First-principles data

Task: estimate the RPBE result for nitrogen at the [11̄0] tilt Σ3 (112) symmetric coincidence-site-lattice grain boundary in BCC W (one solute atom per 0.74 nm²) (remark: the same calculation in r2SCAN missed its lab check).
Answer: segregation energy from an interstitial site in bulk W (negative if bound) (most stable site) -1.68 eV